With hybrid DFT (HSE06), we obtain for Y3Ag in P4/mmm a mean atomic volume of 29.3 Å³/atom.